- 4H-SiC, N interstitial neighboring Cl at the C position, polytype: 4H, defect charge: -1, total spin: 1/2, C site: hexagonal, approx. defect point group: Cs: r²SCAN on HSE06 geometries total spin-up minus spin-down population of the C atoms 0.37 electrons, total spin-up minus spin-down population of the Cl atoms 0.01 electrons, total spin-up minus spin-down population of the N atoms 0.00 electrons, total spin-up minus spin-down population of the Si atoms 0.61 electrons